DFT results

- PbZrS3 (Pnma), holes: r2SCAN + spin-orbit coupling maximum S²σ/τ at 300 K 7.9 ×10¹⁰ W/(m K² s), maximum S²σ/τ at 600 K 16 ×10¹⁰ W/(m K² s), maximum S²σ/τ at 900 K 26 ×10¹⁰ W/(m K² s)
- Hf3N2O3 (Cmc21), p-type carriers: r2SCAN + spin-orbit coupling maximum S²σ/τ at 300 K 17 ×10¹⁰ W/(m K² s), maximum S²σ/τ at 600 K 22 ×10¹⁰ W/(m K² s), maximum S²σ/τ at 900 K 23 ×10¹⁰ W/(m K² s)